[LAK + Landauer transport] phosphorus-containing Σ = 3 (112)[1-10] symmetrical tilt boundary in face-centred cubic Rh, interstitial, 1.41 solute atoms per nm² (remark: the same calculation in r2SCAN missed its lab check on pure metals' clean boundaries; may not be converged): change in specific resistance relative to the clean grain boundary = -0.003 fΩ m², resistance-area product = 0.345 fΩ m², mean electron reflectivity = 44.6 %, Landauer conductance divided by cross-sectional area = 1.293 ×10¹⁵ S/m²
[transition-state theory on rev-vdW-DF2//r²SCAN+rVV10] amorphous SiO2 film surface with an areal OH density of 4.1/nm², reaction O-H* + MoCl5 → O-MoCl4* + HCl at a full inhibitor layer of dichlorodimethylsilane (bound by SiMe2Cl2 + H* → SiC2H6Cl* + HCl; 2.8 per nm²), less one molecule per cell,, 1.45 nm² cell, gas at 10 Pa (remark: not checked against measurements; one patch of a glass that a learned potential made; the slab has a lower form; with estimated vibrations): base-10 logarithm of the per-site net rate in s⁻¹ at 250 °C, assuming no competing reactions = -4.4, base-10 logarithm of the per-site net rate in s⁻¹ at 400 °C, assuming no competing reactions = -3.7, base-10 logarithm of the per-site net rate in s⁻¹ at 550 °C, assuming no competing reactions = -3.2
[B2GP-PLYP-D3(BJ)//ωB97X-D3(BJ)] gas-phase dissociative ionization e⁻ + PdCp(OH) → PdCp⁺ + OH + 2 e⁻ (remark: not checked against measurements; a ground state's spin is unsure): minimum energy thermochemically required for the reaction at 0 K = 9.46 eV
[ωB97X-D3(BJ)] the gas-phase ligand exchange HfI4 + Si2H6 → HfHI3 + SiH3SiH2I: reaction entropy ΔSr (298 K, 1 bar) = 37.5 J/(mol K), change in zero-point energy on reaction = -1.8 kJ mol⁻¹